First-principles data

Crystal & System & Functional & Remark & Electromechanical coupling factor kt² [%] \\
\hline
wurtzite Al0.75Sc0.25N with La on 8.33% of the cation sites & stress-free, one quasi-random Al32Sc12La4N48 cell & HSE06 & the same calculation in r2SCAN+rVV10 missed its lab check & 15.1 \\
wurtzite ZnO with Hf on 2.08% of the cation sites and compensating vacancies on 2.08% of the cation sites & stress-free, one quasi-random Zn46HfO48 cell & PBEsol & not checked against measurements; the gap is narrow, which makes responses unsure & 9.6 \\
magnesium- and titanium-codoped wurtzite AlN, with 8.33% and 8.33% of cation sites occupied, respectively & (0001) epitaxial film, -1% biaxial strain, alloy modeled by one Al$_{40}$Mg$_4$Ti$_4$N$_{48}$ SQS & r2SCAN+rVV10 & this method missed its lab check & 7.4 \\
wurtzite GaN with Ca on 8.33% of the cation sites and Ge on 8.33% of the cation sites & stress-free, one quasi-random Ga40Ca4Ge4N48 cell & r2SCAN+rVV10 & not checked against measurements & 2.0 \\
w-AlN:Ga with Ga at 50% of cation sites & stress-free, Al$_{24}$Ga$_{24}$N$_{48}$ SQS supercell, one configuration & PBEsol & the same calculation in r2SCAN+rVV10 missed its lab check & 3.3 \\
w-GaN:Gd with Gd at 16.7% of cation sites & (0001) epitaxial film, 0% biaxial strain, alloy modeled by one Ga$_{40}$Gd$_8$N$_{48}$ SQS & r2SCAN+rVV10 & not checked against measurements & 4.3 \\
zinc- and titanium-codoped wurtzite GaN, with 8.33% and 8.33% of cation sites occupied, respectively & (0001) epitaxial film, -2% biaxial strain, alloy modeled by one Ga$_{40}$Zn$_4$Ti$_4$N$_{48}$ SQS & LDA & not checked against measurements & 0.9 \\
zinc- and hafnium-codoped wurtzite AlN, with 8.33% and 8.33% of cation sites occupied, respectively & (0001) epitaxial film, +2% biaxial strain, alloy modeled by one Al$_{40}$Zn$_4$Hf$_4$N$_{48}$ SQS & PBEsol & the same calculation in r2SCAN+rVV10 missed its lab check & 16.8 \\
magnesium- and zirconium-codoped wurtzite AlN, with 12.5% and 12.5% of cation sites occupied, respectively & stress-free, Al$_{36}$Mg$_6$Zr$_6$N$_{48}$ SQS supercell, one configuration & r2SCAN+rVV10 & this method missed its lab check & 17.5 \\
wurtzite GaN with Mg on 33.3% of the cation sites and Ta on 16.7% of the cation sites & stress-free, one quasi-random Ga24Mg16Ta8N48 cell & HSE06 & not checked against measurements & 11.1 \\
wurtzite GaN with Mg on 8.33% of the cation sites and Hf on 8.33% of the cation sites & stress-free, one quasi-random Ga40Mg4Hf4N48 cell & PBEsol & not checked against measurements & 4.2 \\
wurtzite Al0.67Sc0.33N with Lu on 12.5% of the cation sites & stress-free, one quasi-random Al26Sc16Lu6N48 cell & LDA & the same calculation in r2SCAN+rVV10 missed its lab check & 35.2 \\
zinc- and silicon-codoped wurtzite AlN, with 8.33% and 8.33% of cation sites occupied, respectively & (0001) epitaxial film, -2% biaxial strain, alloy modeled by one Al$_{40}$Zn$_4$Si$_4$N$_{48}$ SQS & LDA & the same calculation in r2SCAN+rVV10 missed its lab check & 3.8 \\
wurtzite AlN with Gd on 8.33% of the cation sites & (0001) film at 0% biaxial strain, one quasi-random Al44Gd4N48 cell & r²SCAN & the same calculation in r2SCAN+rVV10 missed its lab check & 7.4 \\
wurtzite BeO with Mg on 50% of the cation sites & stress-free, one quasi-random Be24Mg24O48 cell & PBEsol & not checked against measurements & 23.2 \\
zinc- and titanium-codoped wurtzite GaN, with 16.7% and 16.7% of cation sites occupied, respectively & (0001) epitaxial film, -2% biaxial strain, alloy modeled by one Ga$_{32}$Zn$_8$Ti$_8$N$_{48}$ SQS & r²SCAN & not checked against measurements & 0.7 \\
w-Al$_{0.83}$Sc$_{0.17}$N:La with La at 8.33% of cation sites & stress-free, Al$_{36}$Sc$_8$La$_4$N$_{48}$ SQS supercell, one configuration & r²SCAN & the same calculation in r2SCAN+rVV10 missed its lab check & 11.5 \\
calcium- and zirconium-codoped wurtzite GaN, with 16.7% and 16.7% of cation sites occupied, respectively & stress-free, Ga$_{32}$Ca$_8$Zr$_8$N$_{48}$ SQS supercell, one configuration & r²SCAN & not checked against measurements & 6.3 \\
w-Ga$_{0.75}$Sc$_{0.25}$N:B with B at 8.33% of cation sites & stress-free, Ga$_{32}$Sc$_{12}$B$_4$N$_{48}$ SQS supercell, one configuration & HSE06 & not checked against measurements & 7.0 \\
wurtzite AlN with Zn on 16.7% of the cation sites and Hf on 16.7% of the cation sites & (0001) film at -2% biaxial strain, one quasi-random Al32Zn8Hf8N48 cell & r²SCAN & the same calculation in r2SCAN+rVV10 missed its lab check & 6.7 \\
wurtzite ZnO with Be on 25% of the cation sites & (0001) film at +1% biaxial strain, one quasi-random Zn36Be12O48 cell & PBEsol & not checked against measurements & 6.7 \\
wurtzite Al0.75Sc0.25N with Y on 16.7% of the cation sites & (0001) film at -3% biaxial strain, one quasi-random Al28Sc12Y8N48 cell & r2SCAN+rVV10 & this method missed its lab check & 9.8 \\
w-Al$_{0.83}$Sc$_{0.17}$N:Ga with Ga at 16.7% of cation sites & stress-free, Al$_{32}$Sc$_8$Ga$_8$N$_{48}$ SQS supercell, one configuration & LDA & the same calculation in r2SCAN+rVV10 missed its lab check & 11.2 \\
wurtzite AlN with Mg on 16.7% of the cation sites and Zr on 16.7% of the cation sites & (0001) film at +1% biaxial strain, one quasi-random Al32Mg8Zr8N48 cell & r²SCAN & the same calculation in r2SCAN+rVV10 missed its lab check & 21.4 \\